Calculated properties

## Rh₄Sr₃Sb₄ [Immm, no. 71]
r2SCAN results
Sr 4d partial density of states at the Fermi level per eV per Sr atom: 0.31
Rh 4d partial density of states at the Fermi level per eV per Rh atom: 0.77
Sb 5s partial density of states at the Fermi level per eV per Sb atom: 0.016
Sb 5p partial density of states at the Fermi level per eV per Sb atom: 0.47

## NbPd4Al5 [P4/mmm]
r2SCAN results
Nb 4d partial density of states at the Fermi level per eV per Nb atom: 0.79
Pd 4d partial density of states at the Fermi level per eV per Pd atom: 0.19
Al 3p partial density of states at the Fermi level per eV per Al atom: 0.25

## Ga₃RhY₄ [Pmm2, no. 25]
r2SCAN results
Y 4d partial density of states at the Fermi level per eV per Y atom: 1.03
Rh 4d partial density of states at the Fermi level per eV per Rh atom: 0.45
Ga 4s partial density of states at the Fermi level per eV per Ga atom: 0.019
Ga 4p partial density of states at the Fermi level per eV per Ga atom: 0.54

## Ta3Se8Br6 [P-1]
r2SCAN+rVV10 results
Ta 5d partial density of states at the Fermi level per eV per Ta atom: 0.18
Se 4p partial density of states at the Fermi level per eV per Se atom: 0.050
Br 4p partial density of states at the Fermi level per eV per Br atom: 0.002

## EuIr2Si2 [I4/mmm]
r2SCAN results
Eu 5d partial density of states at the Fermi level per eV per Eu atom: 0.44
Eu 4f partial density of states at the Fermi level per eV per Eu atom: 1.16
Ir 5d partial density of states at the Fermi level per eV per Ir atom: 0.23
Si 3p partial density of states at the Fermi level per eV per Si atom: 0.15

## SnRh₅Zr₂ [Pbam, no. 55]
r2SCAN results
Zr 4d partial density of states at the Fermi level per eV per Zr atom: 0.14
Rh 4d partial density of states at the Fermi level per eV per Rh atom: 0.56
Sn 5s partial density of states at the Fermi level per eV per Sn atom: 0.015
Sn 5p partial density of states at the Fermi level per eV per Sn atom: 0.14

## Al₁₆Ni₇Ti₆ [Fm-3m, no. 225]
r2SCAN results
Ti 3d partial density of states at the Fermi level per eV per Ti atom: 0.76
Ni 3d partial density of states at the Fermi level per eV per Ni atom: 0.21
Al 3p partial density of states at the Fermi level per eV per Al atom: 0.19

## Ga₂ScGe [P4/mmm, no. 123]
r2SCAN results
Sc 3d partial density of states at the Fermi level per eV per Sc atom: 0.46
Ga 4s partial density of states at the Fermi level per eV per Ga atom: 0.072
Ga 4p partial density of states at the Fermi level per eV per Ga atom: 0.24
Ge 4s partial density of states at the Fermi level per eV per Ge atom: 0.073
Ge 4p partial density of states at the Fermi level per eV per Ge atom: 0.21

## SnCrSe₂ [R-3m, no. 166]
r2SCAN results
Cr 3d partial density of states at the Fermi level per eV per Cr atom: 0.13
Sn 5s partial density of states at the Fermi level per eV per Sn atom: 0.084
Sn 5p partial density of states at the Fermi level per eV per Sn atom: 0.33
Se 4p partial density of states at the Fermi level per eV per Se atom: 0.35

## PdCu2Ga3 [Pmc21]
r2SCAN results
Pd 4d partial density of states at the Fermi level per eV per Pd atom: 0.18
Cu 3d partial density of states at the Fermi level per eV per Cu atom: 0.072
Ga 4s partial density of states at the Fermi level per eV per Ga atom: 0.071
Ga 4p partial density of states at the Fermi level per eV per Ga atom: 0.24

## ZnNi₇As₂ [I4/mmm, no. 139]
r2SCAN results
Ni 3d partial density of states at the Fermi level per eV per Ni atom: 0.51
Zn 3d partial density of states at the Fermi level per eV per Zn atom: 0.020
As 4s partial density of states at the Fermi level per eV per As atom: 0.037
As 4p partial density of states at the Fermi level per eV per As atom: 0.32

## BiCu₂Pd₅Sr₂ [P4/mbm, no. 127]
r2SCAN results
Sr 4d partial density of states at the Fermi level per eV per Sr atom: 0.11
Pd 4d partial density of states at the Fermi level per eV per Pd atom: 0.15
Cu 3d partial density of states at the Fermi level per eV per Cu atom: 0.061
Bi 6s partial density of states at the Fermi level per eV per Bi atom: 0.048
Bi 6p partial density of states at the Fermi level per eV per Bi atom: 0.45